Calculated properties

| formula | symmetry | system | method | mean radial displacement of the defect's first coordination shell (positive outward) [Å] | largest displacement of a host atom [Å] |
|---|---|---|---|---|---|
| MoTaS2Se2 | P-6m2 | neutral S-on-Se antisite, 24-atom supercell | PBE+D3(BJ) | -0.024 | 0.024 |
| SnCdBaH2 | P3m1 | neutral Sn vacancy, 40-atom supercell | PBEsol | 0.658 | 0.658 |
| hexagonal GST | P-3m1 | neutral Sb vacancy, 36-atom supercell | rev-vdW-DF2 | -0.042 | 0.260 |
| half-Heusler SnCuMg | - | neutral Mg-on-Sn antisite, 24-atom supercell | PBEsol | 0.046 | 0.046 |
| RhIr3O8 | Cmmm | neutral Rh-on-Ir antisite (site 2 of 2), 24-atom cell | LDA | 0.007 | 0.011 |
| ZnMgSi2O6 | R3 | neutral Zn-on-Mg antisite, 40-atom supercell | PBEsol | 0.016 | 0.024 |
| Ti6Hf2CN7 | I4/mmm | neutral N vacancy (site 2 of 3), 32-atom supercell | PBEsol | 0.042 | 0.070 |
| NiPS3 (nickel phosphorus trisulfide) | C2/m | neutral P-on-Ni antisite, 30-atom supercell | PBE+D3(BJ) | 0.061 | 0.086 |
| ordered Si0.125Ge0.875 | P-43m | neutral Si vacancy, 32-atom supercell | PBEsol | -0.411 | 0.411 |
| Ti4CN | Cmmm | neutral N vacancy, 24-atom supercell | LDA | 0.019 | 0.039 |
| AlGa4In3P8 | Pm | neutral In vacancy (site 1 of 3), 32-atom supercell | PBE | -0.102 | 0.326 |
| YN (yttrium nitride) | P63/mmc | neutral N vacancy, 48-atom supercell | r2SCAN | 0.088 | 0.102 |
| Al3Ni2Co | P-3m1 | neutral Ni-on-Al antisite (next to 2 Co and 6 Ni), 36-atom supercell | PBEsol | 0.012 | 0.049 |
| ScAlN2 | P4/mmm | neutral Al vacancy, 32-atom cell | r2SCAN | 0.224 | 0.248 |
| ordered Ge0.5Si2.5N4 | Pm | neutral Si vacancy (site 2 of 5), 28-atom supercell | PBE | 0.085 | 0.158 |
| AlSb (aluminum antimonide) | P3m1 | neutral Sb vacancy, 36-atom simulation cell, +1% equibiaxial strain parallel to (0001) | PBE | -0.292 | 0.693 |